DFT results

formula & system & functional & remark & result \\
\hline
bilayer of WSSe (Se-W-S from the bottom) on MoSSe (S-Mo-Se from the bottom) in AbA BaB stacking & stacking sequence read from the bottom up, capital letters denote anions, lattice-matched by strain & r²SCAN+rVV10 & not checked against measurements & valence band maximum relative to the vacuum above (at Γ) -5.894 eV; share of the valence band maximum on layer 1 from the bottom 32 %; share of the valence band maximum on layer 2 from the bottom 68 %; conduction band minimum relative to the vacuum above (at K) -4.516 eV; share of the conduction band minimum on layer 1 from the bottom 100 %; share of the conduction band minimum on layer 2 from the bottom 0.00 % \\
a 4-layer stack of BN in Ab Bc Cb Bc stacking & sites lettered from the bottom, anions in capitals & HSE06 on r²SCAN+rVV10 geometries & not checked against measurements & valence band maximum relative to the vacuum above (at K) -6.510 eV; share of the valence band maximum on layer 1 from the bottom 100 %; share of the valence band maximum on layer 2 from the bottom 0.00 %; share of the valence band maximum on layer 3 from the bottom 0.00 %; share of the valence band maximum on layer 4 from the bottom 0.00 %; conduction band minimum relative to the vacuum above (at M) -1.017 eV \\
SnS-structured SnS in the monolayer limit & biaxial strain: +2%, starting geometry for relaxation: polar & DFT-PBEsol & not checked against measurements & valence band maximum relative to the vacuum above -4.644 eV; conduction band minimum relative to the vacuum above -3.338 eV \\
AbC AcB-stacked antiparallel bilayer SnSe$_{2}$ & biaxial strain of -2%, stacking sequence read from the bottom up, capital letters denote anions & DFT (LDA) & not checked against measurements & valence band maximum relative to the vacuum above -5.797 eV; conduction band minimum relative to the vacuum above -5.414 eV \\
4L MoS$_{2}$ (AbA/BcB/CaC/AbA) & sites labeled bottom to top, uppercase for anions and lowercase for cations & HSE06 on r²SCAN+rVV10 geometries & not checked against measurements & valence band maximum relative to the vacuum above (at Γ) -5.841 eV; share of the valence band maximum on layer 1 from the bottom 5 %; share of the valence band maximum on layer 2 from the bottom 30 %; share of the valence band maximum on layer 3 from the bottom 48 %; share of the valence band maximum on layer 4 from the bottom 17 %; conduction band minimum relative to the vacuum above (at K) -4.363 eV \\
antiparallel bilayer of WS2 in AbA CbC stacking & sites labeled bottom to top, uppercase for anions and lowercase for cations & rev-vdW-DF2 with spin-orbit coupling & not checked against measurements & valence band maximum relative to the vacuum above (at Γ) -5.582 eV; share of the valence band maximum on layer 1 from the bottom 50 %; share of the valence band maximum on layer 2 from the bottom 50 %; conduction band minimum relative to the vacuum above (at 0.53 of the way from Γ to K) -4.182 eV; share of the conduction band minimum on layer 1 from the bottom 50 %; share of the conduction band minimum on layer 2 from the bottom 50 % \\
bilayer of α-In2Se3-type Ga2S3 (fourfold side up) on α-In2Se3-type Ga2S3 (fourfold side down) in AbBcA CaBbC stacking & sites labeled bottom to top, uppercase for anions and lowercase for cations & r²SCAN+rVV10 & not checked against measurements & valence band maximum relative to the vacuum above (at 0.31 of the way from Γ to M) -5.541 eV; share of the valence band maximum on layer 1 from the bottom 50 %; share of the valence band maximum on layer 2 from the bottom 50 %; conduction band minimum relative to the vacuum above (at M) -3.528 eV; share of the conduction band minimum on layer 1 from the bottom 50 %; share of the conduction band minimum on layer 2 from the bottom 50 % \\
single layer of SnS-type SnSe & with -2% strain applied along zigzag at constant armchair lattice parameter, initialized polar and then relaxed & DFT (LDA) & not checked against measurements; it has no polar well & valence band maximum relative to the vacuum above -4.110 eV; conduction band minimum relative to the vacuum above -3.696 eV \\
parallel-aligned InSe homobilayer with AbbA-BccB stacking order & biaxial strain of +1%, stacking sequence read from the bottom up, capital letters denote anions & DFT (LDA) & not checked against measurements & valence band maximum relative to the vacuum above -5.746 eV; conduction band minimum relative to the vacuum above -4.847 eV \\
bilayer α-In$_{2}$Se$_{3}$ with AbBcA BaCcB stacking (tetrahedral sides facing away from each other) & biaxial strain of +1%, stacking sequence read from the bottom up, capital letters denote anions & HSE06 on r²SCAN+rVV10 geometries & not checked against measurements & valence band maximum relative to the vacuum above (at 0.42 of the way from Γ to K) -5.562 eV; share of the valence band maximum on layer 1 from the bottom 51 %; share of the valence band maximum on layer 2 from the bottom 49 %; conduction band minimum relative to the vacuum above (at Γ) -4.247 eV; share of the conduction band minimum on layer 1 from the bottom 50 %; share of the conduction band minimum on layer 2 from the bottom 50 % \\
trilayer slab of one MoS$_{2}$ layer beneath two WS$_{2}$ layers with atomic planes in the sequence AbA BaB AbA & stacking sequence read from the bottom up, capital letters denote anions, lattice-matched by strain & rev-vdW-DF2 with spin-orbit coupling & not checked against measurements & valence band maximum relative to the vacuum above (at Γ) -5.459 eV; share of the valence band maximum on layer 1 from the bottom 15 %; share of the valence band maximum on layer 2 from the bottom 60 %; share of the valence band maximum on layer 3 from the bottom 25 %; conduction band minimum relative to the vacuum above (at K) -4.402 eV; share of the conduction band minimum on layer 1 from the bottom 100 % \\
antiparallel PtSe$_{2}$/HfSe$_{2}$ heterobilayer with AbC BaC stacking (PtSe$_{2}$ on top) & stacking sequence read from the bottom up, capital letters denote anions, lattice-matched by strain & rev-vdW-DF2 & not checked against measurements & valence band maximum relative to the vacuum above -5.804 eV; conduction band minimum relative to the vacuum above -5.392 eV \\
a parallel bilayer of WSe2 in AbA BcB stacking & under a vertical pressure of 4 GPa, sites lettered from the bottom, anions in capitals & DFT (LDA) & not checked against measurements & valence band maximum relative to the vacuum above -4.979 eV; conduction band minimum relative to the vacuum above -3.978 eV \\
AbC AcB-stacked antiparallel bilayer HfS$_{2}$ & out-of-plane pressure of 1 GPa, stacking labeled bottom to top, anions in uppercase & rev-vdW-DF2 with spin-orbit coupling & not checked against measurements & valence band maximum relative to the vacuum above (at Γ) -6.384 eV; share of the valence band maximum on layer 1 from the bottom 68 %; share of the valence band maximum on layer 2 from the bottom 32 %; conduction band minimum relative to the vacuum above (at M) -5.348 eV; share of the conduction band minimum on layer 1 from the bottom 21 %; share of the conduction band minimum on layer 2 from the bottom 79 % \\
3-monolayer MoSe$_{2}$ film with AbA–BcB–CaC stacking order & sites labeled bottom to top, uppercase for anions and lowercase for cations & r²SCAN+rVV10 & not checked against measurements & valence band maximum relative to the vacuum above (at Γ) -5.322 eV; share of the valence band maximum on layer 1 from the bottom 15 %; share of the valence band maximum on layer 2 from the bottom 58 %; share of the valence band maximum on layer 3 from the bottom 27 %; conduction band minimum relative to the vacuum above (at 0.56 of the way from Γ to K) -4.123 eV; share of the conduction band minimum on layer 1 from the bottom 37 % \\
1L HfS$_{2}$ on 1L GaS with parallel alignment and AbbA-CaB stacking order & stacking sequence read from the bottom up, capital letters denote anions, lattice-matched by strain & rev-vdW-DF2 with spin-orbit coupling & not checked against measurements & valence band maximum relative to the vacuum above (at 0.20 of the way from Γ to K) -6.278 eV; share of the valence band maximum on layer 1 from the bottom 85 %; share of the valence band maximum on layer 2 from the bottom 15 %; conduction band minimum relative to the vacuum above (at M) -5.366 eV; share of the conduction band minimum on layer 1 from the bottom 1 %; share of the conduction band minimum on layer 2 from the bottom 99 % \\
an SnS-type monolayer of SnTe & at -4% biaxial strain, relaxed from a polar start & PBEsol with spin-orbit coupling & not checked against measurements; it has no polar well & valence band maximum relative to the vacuum above (at 0.80 of the way from Γ to Y) -3.425 eV; conduction band minimum relative to the vacuum above (at 0.80 of the way from Γ to X) -3.271 eV \\
van der Waals heterostructure of monolayer SnS$_{2}$ on polar monolayer Ga$_{2}$S$_{3}$ (α-In$_{2}$Se$_{3}$ structure) & 1×1 SnS$_{2}$ overlayer on the sixfold side of a 1×1 polar layer strained to match it, polarization directed away from the overlayer & rev-vdW-DF2 & not checked against measurements & valence band maximum relative to the vacuum above -6.941 eV; conduction band minimum relative to the vacuum above -5.543 eV \\
single layer of NbOI$_{2}$-type NbOCl$_{2}$ & biaxial strain: +1%, starting geometry for relaxation: polar & HSE06 on r²SCAN+rVV10 geometries & not checked against measurements & valence band maximum relative to the vacuum above (at X) -6.726 eV; conduction band minimum relative to the vacuum above (at Y) -4.805 eV \\
2L SnS$_{2}$ (parallel, AbC AbC) & sites labeled bottom to top, uppercase for anions and lowercase for cations & optB86b-vdW & not checked against measurements & valence band maximum relative to the vacuum above -6.861 eV; conduction band minimum relative to the vacuum above -5.430 eV \\
an antiparallel bilayer of GaSe-type AlTe on InSe in AbbA BaaB stacking & sites lettered from the bottom, anions in capitals, strained to a common lattice & DFT (LDA) & not checked against measurements & valence band maximum relative to the vacuum above -5.384 eV; conduction band minimum relative to the vacuum above -4.289 eV \\
a parallel bilayer of WSi2N4 in AbBcBbA BcCaCcB stacking & sites lettered from the bottom, anions in capitals & DFT (LDA) & not checked against measurements & valence band maximum relative to the vacuum above -5.196 eV; conduction band minimum relative to the vacuum above -3.278 eV \\
4-layer stack of H-MoTe2 in AbA CaC BcB CbC stacking & sites labeled bottom to top, uppercase for anions and lowercase for cations & DFT (LDA) & not checked against measurements & valence band maximum relative to the vacuum above -4.936 eV; conduction band minimum relative to the vacuum above -4.185 eV \\
antiparallel PtS$_{2}$/HfS$_{2}$ heterobilayer with AbC AcB stacking (PtS$_{2}$ on top) & stacking sequence read from the bottom up, capital letters denote anions, lattice-matched by strain & HSE06 on r²SCAN+rVV10 geometries & not checked against measurements & valence band maximum relative to the vacuum above (at 0.25 of the way from Γ to K) -6.865 eV; share of the valence band maximum on layer 1 from the bottom 25 %; share of the valence band maximum on layer 2 from the bottom 75 %; conduction band minimum relative to the vacuum above (at M) -5.059 eV; share of the conduction band minimum on layer 1 from the bottom 99 %; share of the conduction band minimum on layer 2 from the bottom 1 % \\
WSSe/WSe$_{2}$ van der Waals bilayer (AbA CbC, upper layer ordered Se-W-S from the interface) & stacking sequence read from the bottom up, capital letters denote anions, lattice-matched by strain & DFT (LDA) & not checked against measurements & valence band maximum relative to the vacuum above -5.933 eV; conduction band minimum relative to the vacuum above -4.528 eV \\
AbC AcB-stacked antiparallel bilayer HfSe$_{2}$ & biaxial strain of +2%, stacking sequence read from the bottom up, capital letters denote anions & DFT (LDA) & not checked against measurements & valence band maximum relative to the vacuum above -5.672 eV; conduction band minimum relative to the vacuum above -5.222 eV \\
antiparallel bilayer of SnS2 on H-MoTe2 in AbA CbA stacking & stacking sequence read from the bottom up, capital letters denote anions, lattice-matched by strain & rev-vdW-DF2 & not checked against measurements & valence band maximum relative to the vacuum above -5.422 eV; conduction band minimum relative to the vacuum above -5.264 eV \\
a 3-layer stack of MoSi2N4 in AbBcBbA BcCaCcB CaAbAaC stacking & sites lettered from the bottom, anions in capitals & rev-vdW-DF2 & not checked against measurements & valence band maximum relative to the vacuum above -5.295 eV; conduction band minimum relative to the vacuum above -3.831 eV \\
an antiparallel bilayer of MgCl2 on H-MoTe2 in AbA BaC stacking & sites lettered from the bottom, anions in capitals, strained to a common lattice & optB86b-vdW & not checked against measurements & valence band maximum relative to the vacuum above -4.918 eV; conduction band minimum relative to the vacuum above -3.840 eV \\
NbOI$_{2}$-structured NbOI$_{2}$ in the monolayer limit & at +2% strain along the metal-oxygen chain axis with the other axis held, relaxed from a polar start & PBEsol with spin-orbit coupling & not checked against measurements & valence band maximum relative to the vacuum above (at Γ) -5.203 eV; conduction band minimum relative to the vacuum above (at Γ) -4.335 eV \\
α-In$_{2}$Se$_{3}$-type Ga$_{2}$Se$_{3}$ monolayer & ε$_{xx}$ = ε$_{yy}$ = +2%, geometry optimized from a polar structure, bottom metal CN = 4, top metal CN = 6 & DFT (LDA) & not checked against measurements & valence band maximum relative to the vacuum above -6.323 eV; conduction band minimum relative to the vacuum above -5.462 eV \\
a stack of MoSe2, WSe2 and MoSe2 (bottom to top) in AbA BcB AbA stacking & sites lettered from the bottom, anions in capitals, strained to a common lattice & HSE06 on r²SCAN+rVV10 geometries & not checked against measurements & valence band maximum relative to the vacuum above (at Γ) -5.346 eV; share of the valence band maximum on layer 1 from the bottom 16 %; share of the valence band maximum on layer 2 from the bottom 67 %; share of the valence band maximum on layer 3 from the bottom 16 %; conduction band minimum relative to the vacuum above (at K) -3.808 eV; share of the conduction band minimum on layer 1 from the bottom 50 % \\